Calculated properties

With HSE06 with spin-orbit coupling where it matters, over all directions, we obtain for In4GaN5 (space group Cmc2_1) an electron effective mass m* of 0.10 m₀.
Calculations on Hg4InGa7O16 (space group C2/m) with HSE06 with spin-orbit coupling where it matters, over all directions yield an electron effective mass m* of 0.21 m₀.
With HSE06 with spin-orbit coupling where it matters, we obtain for BiGaGe7O18 (space group P42nm) (carriers: electrons) an electron effective mass m* of 0.37 m₀.
With HSE06 with spin-orbit coupling where it matters, over all directions, we obtain for TeO3 (space group R32) (carriers: electrons) an electron effective mass m* of 0.38 m₀.
Calculations on Mg4HgAl2Te8 (space group I-4m2) (carriers: electrons) with HSE06 with spin-orbit coupling where it matters, over all directions yield an electron effective mass m* of 0.17 m₀.